Task: estimate the LDA result for CoIr₃Ru₂ in Amm2, No. 38 (uniaxially strained by -1% along [100]).
Answer: density of states within about 0.2 eV of the Fermi energy 1.068 states/eV per atom, spin polarization around the Fermi energy -0.32 % and largest local magnetic moment (spin contribution) 0.526 Bohr magnetons

Q: What does r²SCAN+D3(BJ) give for Mo₂PtSe₄Te₂ in P6̄m2, No. 187?
A: The density of states within about 0.2 eV of the Fermi energy is 0.240 states/eV per atom.

Q: What does GGA-PBEsol give for CrCd3Te4 in P-43m?
A: The density of states within about 0.2 eV of the Fermi energy is 0.661 states/eV per atom, the spin polarization around the Fermi energy is 100 % and the largest local magnetic moment (spin contribution) is 3.638 Bohr magnetons.

Q: What does HSE give for SnZr₂ in P4/nmm, No. 129?
A: The density of states within about 0.2 eV of the Fermi energy is 0.579 states/eV per atom.

Task: estimate the GGA-PBEsol result for FeIr4Ni4 in I4/mmm.
Answer: density of states within about 0.2 eV of the Fermi energy 1.215 states/eV per atom, spin polarization around the Fermi energy 4.77 % and largest local magnetic moment (spin contribution) 2.357 Bohr magnetons

Task: estimate the r²SCAN result for CrAg2 in Cmcm (on the lattice of CrPt2).
Answer: density of states within about 0.2 eV of the Fermi energy 0.429 states/eV per atom, spin polarization around the Fermi energy 10.01 % and largest local magnetic moment (spin contribution) 3.881 Bohr magnetons

Task: estimate the PBEsol+D3(BJ) result for AuCaAs in P6̄m2, No. 187 (+2.4% strain along the [11̄00] axis, no transverse cell relaxation).
Answer: density of states within about 0.2 eV of the Fermi energy 0.318 states/eV per atom, average electron speed at the Fermi level 4.525 10⁵ m/s, strain energy Es 6.464 meV per atom and uniaxial tensile stress (negative in compression) 3.904 GPa

Task: estimate the LAK result for PtTiSi₂ in Pmmm, No. 47 (uniaxially strained by -3% along [010]).
Answer: density of states within about 0.2 eV of the Fermi energy 0.521 states/eV per atom, average electron speed at the Fermi level 5.290 10⁵ m/s, strain energy Es 1.984 meV per atom and uniaxial tensile stress (negative in compression) -1.736 GPa

Q: What does TM give for Fe2ZnSi in P4/mmm?
A: The density of states within about 0.2 eV of the Fermi energy is 0.868 states/eV per atom, the average electron speed at the Fermi level is 2.867 10⁵ m/s, the spin polarization around the Fermi energy is -68.44 % and the largest local magnetic moment (spin contribution) is 0.717 Bohr magnetons.

Task: estimate the r²SCAN result for Pd₅Pt₄ in I4/mmm, No. 139 (2 GPa).
Answer: density of states within about 0.2 eV of the Fermi energy 1.331 states/eV per atom

Task: estimate the r²SCAN result for CoRhMo₂ in P4/mmm, No. 123.
Answer: density of states within about 0.2 eV of the Fermi energy 0.608 states/eV per atom, average electron speed at the Fermi level 5.568 10⁵ m/s, Hill shear modulus 141.6 GPa, polycrystalline Young's modulus (Hill) 364.1 GPa, elastic stiffness constant C11 555.5 GPa and elastic stiffness constant C12 106.3 GPa

Task: estimate the WC result for praseodymium oxysulphide in P3̄m1, No. 164.
Answer: density of states within about 0.2 eV of the Fermi energy 3.292 states/eV per atom, spin polarization around the Fermi energy 100 % and largest local magnetic moment (spin contribution) 1.899 Bohr magnetons